We ran LDA on Ge1 Mo1 Si3 W1 [P4mm] (ε_biax = +1.2% in the (001) plane) and found that its strain energy per atom is 5.905 meV/atom and its mean in-plane normal stress in the tension-positive convention is 5.754 GPa. We ran SevenNet-0 (machine-learned potential) on hexagonal titanium diboride (ε_biax = -2% in the (11-20) plane) and found that its strain energy per atom is 9.802 meV/atom and its mean in-plane normal stress in the tension-positive convention is -9.414 GPa. When argutite (germanium oxide) (ε_biax = -1% in the (001) plane) is calculated with rigid-ion Morse (force field), the strain energy per atom is 3.053 meV/atom and the mean in-plane normal stress in the tension-positive convention is -5.311 GPa. We ran PBEsol on Hg5S3Se2 [R3m] (+2% biaxial strain in the (0001) plane, other dimensions held) and found that its strain energy per atom is 7.960 meV/atom and its mean in-plane normal stress in the tension-positive convention is 2.319 GPa. We ran PET-OMat-S (machine-learned potential) on La2 Lu1 O6 Y1 [Pm] (ε_biax = +1.6% in the (100) plane) and found that its strain energy per atom is 4.887 meV/atom and its mean in-plane normal stress in the tension-positive convention is 3.234 GPa. We ran PBEsol on Pt1 Rh2 Ru3 [P3m1] (ε_biax = -2% in the (0001) plane) (remark: doubtful: it includes the strain energy of another functional's geometry) and found that its strain energy per atom is 34.29 meV/atom. When Be1 Si1 Zr1 [P63/mmc] (ε_biax = -3% in the (11-20) plane) is calculated with PBEsol, the strain energy per atom is 29.41 meV/atom and the mean in-plane normal stress in the tension-positive convention is -11.49 GPa. When C2 Pb1 Si1 [P3m1] (ε_biax = -0.5% in the (10-10) plane) is calculated with PET-OMat-S (machine-learned potential), the strain energy per atom is 0.726 meV/atom and the mean in-plane normal stress in the tension-positive convention is -1.643 GPa.